First-principles data

Co₂NiO₆ in #64
functional: r2SCAN+U+rVV10
effective hole mass for density of states calculations: 4.4 mₑ
Nv at 300 K: 2.3e+20 cm^-3
energy offset ΔE to the next same-spin valence band: 0.02 eV

In₂FeO₄ in #141
functional: r2SCAN+U
valence-band hole effective mass within the ab plane: 4.0 mₑ
c-axis hole effective mass: 7.2 mₑ

Ga₂SbSe₄ in #126
functional: r2SCAN+rVV10 shifted to the HSE06 gap
calculated absorption onset relative to the band gap: 0.20 eV
photon energy at which the direct absorption coefficient reaches 10 μm⁻¹: 2.75 eV
direct absorption coefficient at 589 nm: 0.00 per μm
theoretical maximum power conversion efficiency of a 0.5 μm thick solar cell from direct absorption: 9.6 %

CrInTl₂Cl₆ in #148
functional: r2SCAN+U+rVV10
energy offset ΔE to the next same-spin valence band: 0.01 eV

Tm₂DyTl₃Se₆ in #12
functional: HSE06 hybrid DFT
remark: 4f levels left out
calculated band gap: 1.62 eV

Sc₂Ra₃O₅F₂ in #139
functional: r2SCAN meta-GGA
mn* parallel to the (001) plane: 0.46 mₑ
conduction-band effective mass along c: 0.56 mₑ

InZr₅Sb₂ in #140
functional: r2SCAN meta-GGA
orbital-resolved DOS at EF for Zr 4d (eV⁻¹ per Zr atom): 0.76
orbital-resolved DOS at EF for In 5s (eV⁻¹ per In atom): 0.006
orbital-resolved DOS at EF for In 5p (eV⁻¹ per In atom): 0.14
orbital-resolved DOS at EF for Sb 5s (eV⁻¹ per Sb atom): 0.009
orbital-resolved DOS at EF for Sb 5p (eV⁻¹ per Sb atom): 0.073

Cs2RbYF6 in Fm-3m
functional: r2SCAN shifted to the HSE06 gap
photon energy at which the direct absorption coefficient reaches 10 μm⁻¹: 9.59 eV
direct absorption coefficient at 589 nm: 0.00 per μm
theoretical maximum power conversion efficiency of a 0.5 μm thick solar cell from direct absorption: 0.0 %

Ag5TeSe4 in P-1
functional: r2SCAN meta-GGA
g(EF): 0.12 per eV per atom

In₄HfMg₃ in #139
functional: r2SCAN meta-GGA
imaginary part of the dielectric constant due to interband transitions at 0.5 eV: 84
imaginary part of the dielectric constant due to interband transitions at 0.75 eV: 68
imaginary part of the dielectric constant due to interband transitions at 1 eV: 52
imaginary part of the dielectric constant due to interband transitions at 1.25 eV: 42
imaginary part of the dielectric constant due to interband transitions at 1.5 eV: 37
imaginary part of the dielectric constant due to interband transitions at 2 eV: 32

Co₂TiMg in #225
functional: r2SCAN meta-GGA
plasma energy: 3.23 eV
rms band velocity at the Fermi level: 3.69 ×10⁵ m/s
product of resistivity and mean free path: 19.0 ×10⁻¹⁶ Ω m²

AlAg₂Mg₃ in #123
functional: r2SCAN meta-GGA
volume per atom: 18.3 A^3/atom

Al₂GaPt₂NiHf₃ in #38
functional: r2SCAN meta-GGA
mean Hf Bader volume: 13.5 Å3
mean Ni Bader volume: 21.8 Å3
mean Pt Bader volume: 27.3 Å3
mean Ga Bader volume: 16.0 Å3
mean Al Bader volume: 8.7 Å3

LiCe2ScS5 in Cmc21
functional: r2SCAN meta-GGA
electron effective mass: 0.73 mₑ

IrCrF₆ in #148
functional: r2SCAN+U
Nv at 300 K: 2.2e+20 cm^-3
energy offset ΔE to the next same-spin valence band: 0.09 eV
energy distance to the opposite-spin VBM: 0.16 eV

LaMg11Zn in C2/m
functional: r2SCAN meta-GGA
λ at the reflectance dip: 510 nm
reflectance R(λ_dip): 74 %

Cu₄Te₅O₁₂Cl₄ in #85
functional: HSE06 hybrid DFT
largest magnitude of the magnetisation integrated over one Cu-centred atomic sphere: 0.72 Bohr magnetons

La2NiC4 in Ibam
functional: r2SCAN meta-GGA
worst-axis resistivity scaling figure of merit ρ0 × λ: 41.8 ×10⁻¹⁶ Ω m²

PtSrBaSi in #160
functional: r2SCAN+rVV10
density of states at the Fermi level with spin-orbit coupling: 0.96 per eV per atom

OsY₆Br₁₀ in #2
functional: r2SCAN+rVV10
mean Y Bader volume: 16.2 Å3
mean Os Bader volume: 37.8 Å3
mean Br Bader volume: 38.7 Å3

ZnGa4Al15 in P4/mmm
functional: r2SCAN meta-GGA
width of the photon-energy range with hyperbolic dispersion: 0.00 eV
average interband contribution to Im(ε) in the 800–2500 nm range: 55

YbCo6Ge6 in P6/mmm
functional: r2SCAN meta-GGA
main component Vzz of the EFG tensor at Co: -4.50 ×10²¹ V/m²
asymmetry parameter η of the Co EFG tensor: 0.65
modulus of the cobalt nuclear quadrupole coupling e²Qq/h: 45.7 MHz
highest-frequency Co NQR line: 9.36 MHz

Sr2Ag6Zn in P-3m1
functional: r2SCAN meta-GGA
C11: 76.8 GPa
C12: 45.4 GPa
C13: 52.9 GPa
C33: 76.4 GPa
C44: 20.6 GPa
C14: 11.3 GPa

PdMn₂I₆ in #162
functional: r2SCAN+U+rVV10
energy offset ΔE to the next same-spin valence band: 0.00 eV